First-principles data

| compound | case | method | remark | lg(k_des/s⁻¹) at T = 200 °C | lg(k_des/s⁻¹) at T = 300 °C | lg(k_des/s⁻¹) at T = 400 °C |
|---|---|---|---|---|---|---|
| MoO2(acac)2 adsorbed on Mo(111) | acac: acetylacetonate | detailed balance with unit sticking on r2SCAN+rVV10//rev-vdW-DF2 | the same calculation in rev-vdW-DF2 missed its lab check on binding energies; some starts fell apart, so it may be short-lived | -61.8 | -47.0 | -36.7 |
| CH3CH2CHCH2 on Rh(100) | - | detailed balance with unit sticking on rev-vdW-DF2 | this method missed its lab check on binding energies | 1.1 | 3.9 | 5.8 |
| Al[CH3C(NCH3)2](C2H5)2 adsorbed at the Al-terminated (10-11) facet of Ni2Al3 | Me-amd: N,N'-dimethylacetamidinate | detailed balance with unit sticking on r2SCAN+rVV10//rev-vdW-DF2 | the same calculation in rev-vdW-DF2 missed its lab check on binding energies | -3.4 | 1.1 | 4.2 |
| Ni(EtCp)2 adsorbed on Al-terminated NiAl(100) | - | detailed balance with unit sticking on rev-vdW-DF2 | this method missed its lab check on binding energies | -4.6 | -0.3 | 2.7 |